Calculated properties

Task: estimate the r²SCAN, at 300 K with vibrations result for ScY2B4N [#194].
Answer: r2SCAN volume at 300 K including vibrational effects 12.07 Å³ per atom

Q: What does HSE06 hybrid DFT give for Tc2BiNaO6 [#155]?
A: The magnetic moment per atom is 0.0 μB/atom.

Task: estimate the HSE06 hybrid DFT result for Ca2Zr5O12 [P1].
Answer: calculated min. direct gap 5.45 eV

Q: What does r²SCAN+rVV10 give for Ga2Fe2S5 [#164]?
A: The ΔE_f is -0.7 eV per atom.

Task: estimate the HSE06 hybrid DFT result for GaPO4 (gallium phosphate) [#20].
Answer: magnetic moment per atom 0.0 μB/atom

Task: estimate the r²SCAN+rVV10 result for FeIClF [#105].
Answer: magnetic moment per atom 0.0 μB/atom

Q: What does G0W0@r²SCAN give for Si9Sb [#160] (start: r²SCAN)?
A: The lowest direct QP gap from one-shot GW starting from r2SCAN is 1.98 eV and the minimum direct gap minus fundamental gap from G0W0 on top of r2SCAN is 0.87 eV.

Task: estimate the HSE06 hybrid DFT result for BeBaAsH [#129].
Answer: calculated min. direct gap 1.54 eV

Task: estimate the r2SCAN meta-GGA result for SnCuLa3S7 [#173].
Answer: mean atomic volume 24 Å³ per atom

Task: estimate the r²SCAN+U result for Fe3Li4O7 [#5].
Answer: mass density 3.37 g cm⁻³ and energy above the lowest-energy combination of other phases 73 meV/atom

Task: estimate the r²SCAN+rVV10 result for Zn3LuCsSe5 [#160].
Answer: mass density 5.82 g cm⁻³ and cohesion energy 3.64 eV per atom

Task: estimate the r²SCAN+rVV10 result for Cs2Zn3TeS3 [C2].
Answer: mass density 4.58 g cm⁻³, energy above the lowest-energy combination of other phases 30 meV/atom and cohesion energy 3.12 eV per atom